1. TiCuHg2 [I-4m2]: r²SCAN net moment 0.00 μB per atom
2. HfGe₂N₄ [P3̄m1]: r2SCAN+rVV10 net moment 0.00 μB per atom